Computed values

According to r²SCAN+rVV10, averaged at 300 K, Ti3CaSr2O9 (space group P4/mmm, #123) has an avg. mh* of 1.85 m₀.

According to DFT-r2SCAN, AgZn3InS5 (space group P1) has a formation energy E_f of the most favorable swap defect between two different elements of 0.12 eV.

At the r²SCAN+rVV10 level, La2MgPdO6 (space group P21/c) shows a density of 6.86 g/cm³, an energy relative to competing phases of -84 meV/atom and an atomization energy per atom of 5.95 eV/atom.

At the DFT-r2SCAN level, a (12-30)-oriented surface of Mo3InTe3 (space group P6_3/m, #176) (remark: perhaps lowered by a distortion) shows a surface energy σ of 0.13 J/m2.

At the r²SCAN+rVV10 level, a neutral tellurium vacancy defect in β-GaTe (at the Te-rich extreme) shows a formation energy E_f of 2.96 eV.

At the r²SCAN+U level, MnCaB2O5 (space group P2_1/c, #14) shows a total magnetic moment per atom of 0.00 Bohr magnetons per atom.

At the DFT-r2SCAN level, TaRu3Si2 (space group P4/mmm) shows a density of 11.15 g/cm³, an energy relative to competing phases of 37 meV/atom, an atomization energy per atom of 6.60 eV/atom and a D(EF) of 0.55 per eV per atom.

At the r²SCAN+rVV10 level, Aurivillius-phase SrBi2Ta2O9 (space group Cmc21) shows a computed band gap Eg of 2.90 eV. Measurements on it find a band gap of 3.94 eV (photoconductivity).